DFT (r2SCAN) gives the (0001) surface of Nb3VS6 in P6322 (remark: on (0001), with the saddle 0.48 eV below the gas) a ΔE‡_diss from NH₃(g) (r²SCAN) of 0.00 eV.

DFT (r2SCAN) predicts that a (001)-oriented Ba₇In₃O₂ surface in I4/mmm (remark: on (001), N next to Ba, H to Ba and In) has a ΔE‡_diss from NH₃(g) (r²SCAN) of 0.73 eV, a r2SCAN E_act for NH₃_ads dissociation of 1.29 eV and an ETS for NH₃ dissociation in r2SCAN of 0.733 eV.

the study of a molecule's splitting in DFT (r²SCAN, on a path from the gas that only a learned potential relaxed) predicts that the (201) surface of ScCoSi in Pnma (remark: on (201)) has a ΔE‡_diss from NH₃(g) (r²SCAN) of 0.00 eV.

DFT (r2SCAN) predicts that the (100) surface of Ba4O3 in Pm-3m (remark: on the BaO side of (100), with the saddle 0.31 eV below the gas) has a ΔE‡_diss from NH₃(g) (r²SCAN) of 0.00 eV.

DFT (r2SCAN) gives the (102) surface of stannite Cu2ZnSiTe4 in I-42m (remark: on (102), with the saddle 0.37 eV below the gas) a ΔE‡_diss from NH₃(g) (r²SCAN) of 0.00 eV.

DFT (r2SCAN) gives a (110)-oriented Fe₂CoAl₄ surface in I4/mmm (remark: on the CoAl2 side of (110), with the saddle 0.12 eV below the gas) a ΔE‡_diss from NH₃(g) (r²SCAN) of 0.00 eV.

DFT (r2SCAN) predicts that the (110) surface of Ni2NbAl in Fm-3m (remark: on (110), with the saddle 0.41 eV below the gas) has a ΔE‡_diss from NH₃(g) (r²SCAN) of 0.00 eV.

DFT (r2SCAN) predicts that the (130) surface of Nb3GeC in Cmcm (remark: on (130), with the saddle 0.09 eV below the gas) has a ΔE‡_diss from NH₃(g) (r²SCAN) of 0.00 eV.

DFT (r2SCAN) gives a (100)-oriented NdCo₂Ga₃ surface in Cmcm (remark: on the NdGa side of (100), with the saddle 0.24 eV below the gas) a ΔE‡_diss from NH₃(g) (r²SCAN) of 0.00 eV.

DFT (r2SCAN) gives the (103) surface of ScZr2N3 in Immm (remark: on (103), with the saddle 0.04 eV below the gas) a ΔE‡_diss from NH₃(g) (r²SCAN) of 0.00 eV.

DFT (r2SCAN) predicts that a (201̄)-oriented Zr₂NiGa₃ surface in Cm (remark: on the first side of (20−1), with the saddle 0.37 eV below the gas) has a ΔE‡_diss from NH₃(g) (r²SCAN) of 0.00 eV.

DFT (r2SCAN) gives the (110) surface of Er2CuAl in Fm-3m (remark: on (110), with the saddle 0.39 eV below the gas) a ΔE‡_diss from NH₃(g) (r²SCAN) of 0.00 eV.